Simulation summary

1. Zn3Cu in P63/mmc: SOGGA density of states within about 0.2 eV of the Fermi level 0.246 states/eV per atom
2. Na2HfCl4Br2 in I4/m: PET-OMAD-S (machine-learned potential) lowest optical phonon at the zone centre (negative if imaginary) -48.87 cm⁻¹
3. Ag2TlBiI4Br2 in P1: MACE-MPA-0+D3(BJ) (machine-learned potential) shear modulus (Hill average) 4.04 GPa, Young's modulus (Hill average) 11.18 GPa, Poisson's ratio (Hill average) 0.385, longitudinal speed of sound in a polycrystal 1.924 km/s, transverse speed of sound in a polycrystal 0.832 km/s, elastic Debye temperature 84.04 K
4. LaCoAs in I41md, on the lattice of LaRhAs: r2SCAN meta-GGA lowest optical phonon at the zone centre (negative if imaginary) 80.89 cm⁻¹
5. InGa5P6 in P3m1: GFN1-xTB (tight binding) elastic constant C44 30.35 GPa, Poisson's ratio (Hill average) 0.276, Vickers hardness (empirical estimate) 5.653 GPa, longitudinal speed of sound in a polycrystal 5.550 km/s, transverse speed of sound in a polycrystal 3.089 km/s, elastic Debye temperature 360.7 K
6. ordered Hg0.5Zn0.5Se in P3m1: MS2 (remark: doubtful: it includes the strain energy of another functional's geometry) formation energy -0.38 eV per atom
7. Zr2Pt3Al in R-3m: MACE-MPA-0 (machine-learned potential) (remark: without LO-TO splitting) highest zone-center phonon frequency 327 cm⁻¹
8. YAuCu in I4mm: r2SCAN meta-GGA resistivity at 300 K 16.8 μΩ cm
9. BaInGe in C2/m: r2SCAN meta-GGA density 6.026 g/cm³, mean distance to the nearest neighbour 2.958 Å, lattice constant a 11.86 Å, lattice constant b 4.527 Å, lattice constant c 7.995 Å, β of the conventional cell 123.5 °
10. ordered Zr0.5Ti0.5As in P-6m2: HSE06 hybrid DFT density of states within about 0.2 eV of the Fermi level 0.281 states/eV per atom
11. SnGe4C7 in P3m1: DFT-LDA calculated band gap 0.00 eV
12. Hf3TiC2N2 in Pmm2: r2SCAN meta-GGA formation energy -1.55 eV per atom
13. MgZn3Se3Te in P3m1, -1% biaxial strain in the (11-20) plane: DFT (PBEsol) volume 24.4 Å³ per atom
14. C15 TiCo2 in Fd-3m, +5.4% shear strain between [001] and [110]: HSE06 hybrid DFT lowest optical phonon at the zone centre (negative if imaginary) -103.4 cm⁻¹
15. HgB2C8P8 in P-3m1: rVV10 volume 24.1 Å³ per atom
16. ordered AlAs0.5P0.5 in C222: r2SCAN meta-GGA (remark: without LO-TO splitting) highest zone-center phonon frequency 438 cm⁻¹
17. Cs2NaRhCl6 in P-3m1: r2SCAN+D3(BJ)+SOC (remark: doubtful) mean electron effective mass 1.73 electron masses
18. KMgTlF4 in I4mm: DFT (PBEsol) bulk modulus 48 GPa
19. Hf4RhAu in P4/mmm: HSEsol calculated band gap 0.00 eV
20. B3P2Sb in P3m1, +1% biaxial strain in the (0001) plane: PET-OMat-S (machine-learned potential) mean lattice thermal conductivity at 300 K 105.8 W/(m K), lattice thermal conductivity across the c axis at 300 K 129.2 W/(m K), lattice thermal conductivity along the c axis at 300 K 58.88 W/(m K), mean lattice thermal conductivity at 300 K with a single isotope of each element 118.1 W/(m K)
21. MnAu3S4 in I-42m: TM volume 20.6 Å³ per atom
22. MnAg2AuS4 in I-42m, -0.5% biaxial strain in the (001) plane: HSE06 hybrid DFT calculated band gap 0.00 eV
23. Rb2Ag2SeTe in P-6m2, -3% biaxial strain in the (10-10) plane: ωB97X volume 31.6 Å³ per atom
24. tetradymite-type Bi2Te2Se in R-3m, +3% uniaxial strain along [1-100]: r2SCAN+D3(BJ)-ATM energy relative to the unstrained cell 5.188 meV/atom, uniaxial stress, positive in tension 1.698 GPa
25. Sr2PtAu3 in R-3m: DFT (PBEsol) formation energy -0.66 eV per atom
26. full-Heusler Co2MnSn: HSE12s (remark: doubtful) lowest optical phonon at the zone centre (negative if imaginary) 155.3 cm⁻¹
27. PbCdSTe in R3m: DFT (PBEsol) hole mass (harmonic mean over directions) 0.502 m_e, shear modulus (Hill average) 9.30 GPa, Young's modulus (Hill average) 24.89 GPa, elastic constant C11 63.74 GPa, elastic constant C12 47.70 GPa
28. ilmenite ZnSnO3: optB88-vdW volume 11.8 Å³ per atom
29. Sc4Ga7Si in Cm: r2SCAN meta-GGA density of states within about 0.4 eV of the Fermi level 0.553 states/eV per atom, highest zone-centre vibration of the computed cell 277.4 cm⁻¹, energy of mixing from ScSi2 and ScGa2 in the Cmcm structure 29.09 meV/atom
30. YMn2Sn2 in I4/mmm: HSE06 hybrid DFT (remark: not the ground state; without LO-TO splitting) highest zone-center phonon frequency 208 cm⁻¹
31. Sc4As3S in Cmmm, -2% biaxial strain in the (001) plane: r2SCAN meta-GGA longest distance from Sc to its first shell of neighbours 2.699 Å, strain normal to the (001) plane 1.213 %
32. Ca2Mg2Si3Ge3 in Pm: PET-OMAD-S (machine-learned potential) transverse speed of sound in a polycrystal 2.358 km/s, elastic Debye temperature 277.9 K